Calculated properties

Task: estimate the r2SCAN with HSE06 band edges result for 6H-SiC(000-1) covered by NbNi<sub>3</sub> (remark: this method failed its lab check).
Answer: Schottky barrier Φ<sub>n</sub> 1.09 eV and Schottky barrier Φ<sub>p</sub> 1.82 eV

Q: What does r2SCAN with HSE06 band edges give for 4H-SiC(000-1) covered by Zr<sub>3</sub>Ir (remark: this method failed its lab check)?
A: The Schottky barrier Φ<sub>n</sub> is 1.45 eV and the Schottky barrier Φ<sub>p</sub> is 1.69 eV.

Task: estimate the r2SCAN with HSE06 band edges result for indium phosphide (110) covered by VPt<sub>3</sub> (remark: this method failed its lab check).
Answer: Schottky barrier Φ<sub>n</sub> 0.35 eV and Schottky barrier Φ<sub>p</sub> 0.99 eV

Q: What does r2SCAN with HSE06 band edges give for HfSi on diamond(111) (remark: this method failed its lab check)?
A: The Schottky barrier Φ<sub>n</sub> is 4.14 eV and the Schottky barrier Φ<sub>p</sub> is 1.15 eV.

Task: estimate the r2SCAN with HSE06 band edges result for 4H-SiC(0001) covered by NbPd<sub>3</sub> (remark: this method failed its lab check).
Answer: Schottky barrier Φ<sub>n</sub> 1.82 eV and Schottky barrier Φ<sub>p</sub> 1.31 eV

Q: What does r2SCAN+rVV10 with HSE06 band edges give for monolayer platinum disulfide contacted by lead(100) (remark: this method failed a lab check: a barrier's change between two contacts, against spectra)?
A: The Schottky barrier Φ<sub>n</sub> is 0.717 eV and the Schottky barrier Φ<sub>p</sub> is 1.933 eV.

Q: What does r2SCAN with HSE06 band edges give for IrGe on InGaP2(110) (remark: this method failed a lab check: a barrier's change between two contacts on one III–V crystal; this method failed a lab check: a barrier's change between two nitrides or other such compounds on Si or Ge)?
A: The Schottky barrier Φ<sub>n</sub> is 0.93 eV and the Schottky barrier Φ<sub>p</sub> is 0.80 eV.

Task: estimate the r2SCAN+rVV10 with HSE06 band edges result for a nickel monoaluminide (110) coating on Pb-terminated lead titanate (100).
Answer: Schottky barrier Φ<sub>n</sub> 0.92 eV

Q: What does r2SCAN with HSE06 band edges give for AlGaAs<sub>2</sub>(001) covered by CaGe (remark: this method failed its lab check)?
A: The Schottky barrier Φ<sub>n</sub> is 0.46 eV and the Schottky barrier Φ<sub>p</sub> is 1.28 eV.

Task: estimate the r2SCAN+rVV10 with HSE06 band edges result for the HoMg(110) (Pm-3m)/beryllium selenide (110) (F-43m) interface (remark: this method failed a lab check: a barrier's change between two metals on one substrate; 4f levels left out).
Answer: Schottky barrier Φ<sub>n</sub> 0.91 eV and Schottky barrier Φ<sub>p</sub> 2.43 eV

Q: What does r2SCAN with HSE06 band edges give for InGaAs<sub>2</sub>(110) covered by PtSn<sub>2</sub> (remark: this method failed its lab check)?
A: The Schottky barrier Φ<sub>n</sub> is 0.03 eV and the Schottky barrier Φ<sub>p</sub> is 0.49 eV.

Q: What does r2SCAN+rVV10 with HSE06 band edges give for the YMg(100) (Pm-3m)/Na<sub>3</sub>AgO<sub>2</sub>(001) (Ibam) interface (remark: this method failed a lab check: a barrier's change between two metals on one substrate)?
A: The Schottky barrier Φ<sub>n</sub> is 0.12 eV and the Schottky barrier Φ<sub>p</sub> is 2.18 eV.